Simulation summary

cesium neodymium selenide CsNdSe2 (P63/mmc), (10-11) slab / r2SCAN+rVV10 / surface energy 0.58 J/m2
Cs2Mo3Re3Sb3Se3 (P-6) / r2SCAN+rVV10 / bulk elastic modulus 33 GPa
nickel ruthenium aluminum telluride Ni3Ru3Al4Te2 (P-4m2), (001) slab / r2SCAN / Ead of H using r²SCAN -0.05 eV
Hf16Ta2CdGa4C12Bi4 (P2/m) / r2SCAN+rVV10 / formation energy from the elements -0.84 eV per atom